DFT results

Compound & Space group & Case & Theory & Remark & Surface energy [J/m2] \\
\hline
Cd2Se3Zn(010) surface & Imm2 & 12.6 Å thick film & DFT-HSE06 & - & 0.3 \\
Au2CaMg(11-20) surface & R-3m & 7.0 Å thick film & DFT-HSE06 & doubtful: it includes the strain energy of another functional's geometry & 0.8 \\
Cu3Pt3Ti2(10-10) surface & R32 & 10.1 Å thick film & PET-OMat-S (machine-learned potential) & - & 1.8 \\
Cu2Pd(001) surface & I4/mmm & 13.4 Å thick film & DFT-PBEsol & - & 2.0 \\
LaLuO2(11-20) surface & R-3m & 5.1 Å thick film & SevenNet-l3i5 (machine-learned potential) & - & 1.0 \\
WMoCr & P4/nmm & (100) surface, 9.1 Å film & DFT-r2SCAN & - & 3.6 \\
NiPd2Sb6(10-10) surface & P-31m & 22.9 Å thick film & WC & doubtful: it includes the strain energy of another functional's geometry & 0.8 \\
ClF2K(11-20) surface & R-3m & 10.8 Å thick film & DFT-HSE06 & - & 0.2 \\
BiKTe2(11-20) surface & R-3m & 9.0 Å thick film & DFT-r2SCAN & - & 0.3 \\
Au4Ba3(100) surface & Immm & 10.9 Å thick film & DFT-PBEsol & - & 0.7 \\
ordered In0.5Ga0.5P0.5Sb0.5(11-20) surface & P3m1 & 4.2 Å thick film & PBEsol+D3(BJ) & doubtful: it includes the strain energy of another functional's geometry & 0.5 \\
InSnZn(110) surface & F-43m & 18.6 Å thick film & SCAN+rVV10 & doubtful: it includes the strain energy of another functional's geometry & 0.6 \\
SiTi5(100) surface & Cmmm & 5.9 Å thick film & BEEF-vdW & doubtful: it includes the strain energy of another functional's geometry & 1.8 \\
Ba3Ge4Zn2(110) surface & C2/m & 8.2 Å thick film & PET-OMat-S (machine-learned potential) & - & 0.5 \\
MoTa2Ti6(11-20) surface & P-3 & 11.8 Å thick film & r²SCAN+SOC & doubtful: it includes the strain energy of another functional's geometry & 2.3 \\
ClKORb2(100) surface & Cmcm & 4.1 Å thick film & AM05 & doubtful: it includes the strain energy of another functional's geometry & 0.2 \\
CrB-type GeY(110) surface & Cmcm & 3.9 Å thick film & PET-OMat-S (machine-learned potential) & - & 1.4 \\
Ba2SrMg & P4/mmm & (110) surface, 15.3 Å film & SevenNet-0 (machine-learned potential) & - & 0.1 \\
SbTeY2(110) surface & P4/mmm & 18.3 Å thick film & DFT-PBEsol & - & 0.5 \\
CMo2Si(11-20) surface & P-6m2 & 8.9 Å thick film & DFT-PBEsol & - & 2.7 \\
Ba3Ge4In2(001) surface & C2/m & 17.4 Å thick film & DFT (LDA) & doubtful: it includes the strain energy of another functional's geometry & 0.6 \\
NaSe(11-20) surface & P6_3/mmc & 11.6 Å thick film & HISS & doubtful: it includes the strain energy of another functional's geometry & 0.4 \\
CMg2Rh6(111) surface & Fm-3m & 13.6 Å thick film & DFT-r2SCAN & - & 2.0 \\
ordered Ta2W0.5Mo0.5(110) surface & P4/mmm & 6.8 Å thick film & N12 & doubtful: it includes the strain energy of another functional's geometry & 3.0 \\